We ran RPBE//rev-vdW-DF2 on the reaction RhCl(PF3)2* + Si* → Rh(PF3)2* + SiCl* on Rh(211) precovered with 4.5 Si per nm² (cell cross-section 1.78 nm^2) (remark: the clean surface was searched harder than the layer; the clean surface's cell may differ in width) and found that its change in transition-state energy from the clean surface, with both energies relative to the gas is -0.02 eV.